Q: What does r2SCAN give for V4C2PS in P-6m2?
A: The mean Bader charge (V) is 1.42 e, the mean Bader charge (C) is -1.74 e, the mean Bader charge (P) is -1.07 e and the mean Bader charge (S) is -1.13 e.